Computed values

crystal, symmetry, case, theory, remark, result
C₆H₄Cl₂CuN₂S, P2₁/m, "(010)-oriented surface, outermost layer Cl, subsurface Cu, from the bulk band edges", r2SCAN+rVV10, -, electron affinity 5.62 eV
cesium hydrosulfide, I4/m, "(101)-oriented surface, outermost layer H, subsurface CsS₂H", r2SCAN+rVV10, -, filled surface states above valence top 0.12 eV; tensile surface stress averaged over directions 0.2 N/m
CaLaBiFeO₆, Pc, "(001)-oriented surface, outermost layer 2 O, subsurface BiFe", r2SCAN meta-GGA, -, work function 4.76 eV
LiTlHPO₃, C2, "substitutional sulfur on the oxygen site (S_O), Wyck. 4c, x/a = 0.15, y/b = 0.56, z/c = 0.59", r2SCAN+rVV10 with HSE06 band edges, further charges may be stable, unpaired electrons (charge +1) 1; unpaired electrons (charge 0) 0.00
Ag₂BiSbSe₄, Imma, "silver vacancy (V_Ag), site 4a: 0 0 0", HSE06 hybrid DFT, -, transition level above valence band (0/-1) 0.00 eV; transition level below conduction band (0/-1) 0.66 eV
aluminum oxide, C2/m, "zirconium hopping between interstitial positions, θ-phase, doubly positive", HSE06 hybrid DFT, -, migration barrier (along [0 0 1]) 1.83 eV
alpha-quartz silica, P3₂21, hafnium-arsenic pair (Hf_Si–As_Si), HSE06 hybrid DFT, As_Si–Hf_Si(-1) has rearranged away from the named sites; the host may rearrange around As_Si–Hf_Si(-1); shallow levels aren't counted, lowest stable charge -1 e
kagome iron monostannide, P6/mmm, isolated Si solute atom, r2SCAN meta-GGA, it replaces Sn; with a chemical potential of 0.0 eV for the replaced atom, heat of solution from its element 0.17 eV
Ba₃In₄Sn₄, Immm, "(100)-oriented surface, outermost layer Ba₃In₄Sn₄, subsurface Ba₃In₄Sn₄", r2SCAN meta-GGA, -, work function 3.12 eV
Cu₂AlBS₄, I4̄, "aluminum-on-copper antisite defect (Al_Cu), site 2a: 0 0 0", r2SCAN with HSE06 band edges, further charges may be stable, transition level above valence band (+2/0) 1.86 eV; transition level below conduction band (+2/0) 1.14 eV; transition level above valence band (0/-2) 2.76 eV; transition level below conduction band (0/-2) 0.24 eV
Y₂OS₂, P2₁/c, "sulfur vacancy (V_S), Wyck. 4e, frac. coords 0.42 0.22 0.47, defect's lowest-energy growth limit", r2SCAN with HSE06 band edges, further charges may be stable, formation energy with Fermi level at valence band top (charge +2) -3.05 eV; formation energy with Fermi level at valence band top (charge +1) -0.89 eV; formation energy with Fermi level at valence band top (charge 0) 1.91 eV
α-quartz GeO2, P3121, N on O's site next to a vacancy of O, r2SCAN meta-GGA, N_O–v_O(+1) has rearranged away from the named sites, binding energy (positive if they attract) (N_O(0) + v_O(+1) → N_O–v_O(+1)) 2.64 eV
tungstenite (tungsten disulfide), P6₃/mmc, substitutional carbon on the sulfur site (C_S), DD-RSH-CAM, further charges may be stable, transition level above valence band (0/-1) 0.76 eV; transition level below conduction band (0/-1) 0.86 eV
Sr₄BiI₅, C2/m, "substitutional lanthanum on the strontium site (La_Sr), site multiplicity 4, Wyckoff letter i, coordinates 0.5, 0, 0.76", r2SCAN+rVV10 with HSE06 band edges, further charges may be stable, unpaired electrons (charge +1) 0.00; unpaired electrons (charge 0) 1
Au₂O(SeO₃)₂, Pba2, native gold interstitial (Auᵢ), HSE06 hybrid DFT, -, transition level above valence band (+2/+1) 0.39 eV; transition level below conduction band (+2/+1) 2.61 eV; transition level above valence band (+1/0) 2.28 eV; transition level below conduction band (+1/0) 0.72 eV; transition level above valence band (0/-1) 2.99 eV; transition level below conduction band (0/-1) 0.01 eV
BaAl4Se7, Pc, -, r2SCAN+rVV10, -, energy above hull 14 meV/atom; cohesive energy 4.30 eV/atom; density 4.22 g/cm³
Sc₉Mg₃O₂, P3̄m1, "(101̄0)-oriented surface, outermost layer half a plane of Sc, subsurface ScMgO, 2 Sc and ScMg", r2SCAN meta-GGA, -, tensile surface stress averaged over directions 0.2 N/m
rock-salt PbSe, Fm-3m, "interstitial Se, in the growth that favours it most", r2SCAN+rVV10 with HSE06 band edges, -, formation energy with Fermi level in mid gap 1.87 eV
La₇GaBi₂N₂, I4/mmm, "(101)-oriented surface, outermost layer half a plane of Ga, subsurface La", r2SCAN+rVV10, -, work function 2.88 eV
stronadelphite (strontium fluorapatite), -, "(0001)-oriented surface, outermost layer half a plane of Sr, subsurface 3 O, from the bulk band edges", HSE06 hybrid DFT, -, ionization energy 6.52 eV
V2O5, Pnma, "neutral V vacancy, site 4c at 0.07 0.25 0.11, V-rich", r2SCAN+rVV10, -, unrelaxed formation energy 16.27 eV; change of net moment 1 μB
AgCuF₅, Cmcm, -, r2SCAN+rVV10, -, exfoliation energy 15.4 meV/Å²; exfoliation energy 44 meV/atom; exfoliation energy from a better stacking 20.8 meV/Å²; layer work function 7.81 eV
K2GeSe3, P-1, interstitial H, r2SCAN+rVV10 with HSE06 band edges, -, transition level above valence band (+1/-1) 1.48 eV; transition level below conduction band (+1/-1) 1.18 eV
Mg₆TiO₈, Fm3̄m, interstitial hydrogen (Hᵢ), r2SCAN with HSE06 band edges, -, emission width at 300 K (hole capture at charge 0) 0.65 eV
aluminum nitride, -, substitutional palladium on the aluminum site (Pd_Al), r2SCAN with HSE06 band edges, -, transition level above valence band (-1/-2) 3.77 eV; transition level below conduction band (-1/-2) 1.83 eV; transition level above valence band (-2/-3) 4.47 eV; transition level below conduction band (-2/-3) 1.13 eV
CuMg₂AlSe₄, I4̄2m, "substitutional silicon on the aluminum site (Si_Al), under the most favorable growth conditions for the defect", r2SCAN with HSE06 band edges, further charges may be stable, formation energy with Fermi level in mid gap 0.86 eV
lithium dysprosium tetraphosphate, C2/c, "(110)-oriented surface, outermost layer half a plane of P₂O₄, subsurface O, from the bulk band edges", r2SCAN meta-GGA, 4f levels left out, electron affinity 1.71 eV
CaCu5-type lanthanum pentanickel, P6/mmm, "(101̄1)-oriented surface, outermost layer half a plane of Ni, subsurface Ni and LaNi₂", r2SCAN meta-GGA, -, moment within spheres of topmost atoms (Ni) 0.69 μB
ZnIn₂TeSe₃, P1, "(001)-oriented surface, outermost layer half a plane of In, subsurface Te, from the bulk band edges", r2SCAN+rVV10, -, ionization energy 5.48 eV
CaCu₂F₉, P321, "(011̄1)-oriented surface, outermost layer F, subsurface F and F", r2SCAN meta-GGA, "The work function lies outside the usual range, so it may be wrong; The electron affinity lies outside the usual range, so it may be wrong", work function 9.28 eV
Ho₂CoIn₈, P4/mmm, "(001)-oriented surface, outermost layer 2 In, subsurface Co", r2SCAN meta-GGA, -, work function 3.97 eV
magnesium oxide, -, scandium-boron pair (Sc_Mg–B_Mg), r2SCAN meta-GGA, -, binding energy (positive if they attract) (B_Mg(+1) + Sc_Mg(+1) → B_Mg–Sc_Mg(+2)) 0.12 eV; binding energy (positive if they attract) (B_Mg(0) + Sc_Mg(+1) → B_Mg–Sc_Mg(+1)) 0.46 eV; binding energy (positive if they attract) (B_Mg(-1) + Sc_Mg(+1) → B_Mg–Sc_Mg(0)) 0.87 eV; binding energy (positive if they attract) (B_Mg(-1) + Sc_Mg(0) → B_Mg–Sc_Mg(-1)) 1.49 eV